According to r²SCAN+U, Ag2 Co1 F7 Ni1 [#74] has a hole eff. mass (c direction) of 2.9 m_0, a hole effective mass along the a axis of 8.7 m_0 and a m*_h,b of 14 m_0. At the r²SCAN level, Ca5 F2 N4 Ta1 [#38] shows a hole eff. mass (c direction) of 1.1 m_0, a m*_h,b of 2.5 m_0 and a hole effective mass along the a axis of 6.1 m_0. At the r²SCAN+rVV10 level, Am1 Cl6 Cs2 [#139] shows a hole effective mass in the ab plane of 3.6 m_0 and a hole eff. mass (c direction) of 1.2 m_0. At the r²SCAN+rVV10 level, oxygen (O) [#69] shows a hole effective mass along the a axis of 2.2 m_0 and a hole eff. mass (c direction) of 3.5 m_0. According to r²SCAN, BaRh(SO4)2 [P-1] has an effective mass of holes at 5° to the a-axis of 7.5 m_0 and a hole mass 10° off the (010) normal of 44 m_0. At the r²SCAN+U+rVV10 level, Br6 Cr1 H2 [#15] shows a hole effective mass along the a axis of 1.8 m_0 and a hole effective mass perpendicular to the ab plane of 12 m_0.